Calculated properties

SiOS (I4̄3m)
functional: DFT (r2SCAN)
mass density: 1.71 g cm⁻³
energy relative to competing phases: 79 meV per atom
E_coh: 5.30 eV atom⁻¹

tin selenide (R3m)
functional: r2SCAN+rVV10
formation energy from the elements: -0.4 eV atom⁻¹
measured: SnSe (Pnma): formation enthalpy = -88.6 kJ/mol

Po₂Te (P4/mmm)
functional: DFT (r2SCAN)
net transport spin polarization along the majority-spin direction: 0.00 %
minimum plasma energy ħω_p over all directions: 9.53 eV
intraband plasma frequency maximised over crystal directions: 10.54 eV
resistivity–MFP product: 7.6 10⁻¹⁶ Ω m²
ρλ along the best axis: 7.2 10⁻¹⁶ Ω m²
resistivity × electron MFP, worst axis: 8.4 10⁻¹⁶ Ω m²

beryllium phosphide (R32)
functional: r2SCAN+rVV10
magnetic moment per atom: 0.0 μ_B/atom